According to r²SCAN, the N(O) defect in Hf3O [P6322] (1 in 6) has an average DOS within approximately ±0.4 eV of the Fermi level of 0.516 states/eV per atom.